ScTiSiP (Pmmn) was studied in r²SCAN, where its net moment equals 0.0 μB per atom.
Within r²SCAN+rVV10, monoclinic thallium copper selenide TlCu3Se2 (C2/m, no. 12) is found to have a net moment of 0.0 μB per atom.
CsMoF4 (P4/mmm) was studied in r²SCAN+U, where its net moment equals 0.0 μB per atom.
hexagonal cesium sulfide CsS (P-62m, no. 189) was studied in r²SCAN, where its net moment equals 0.0 μB per atom.
Hg2FePd3Se6 (P-3m1) was studied in r²SCAN, where its net moment equals 0.0 μB per atom.
Within r²SCAN, hexagonal tantalum osmium silicide Ta5OsSi3 (P6_3/mcm, no. 193) is found to have a net moment of 0.0 μB per atom.
Within HSEsol, orthorhombic lithium barium aluminum telluride Li3BaAlTe4 (I222, no. 23) is found to have a net moment of 0.0 μB per atom.
Within HSE06, tetragonal silver yttrium telluride AgYTe2 (P-42_1m, no. 113) is found to have a net moment of 0.0 μB per atom.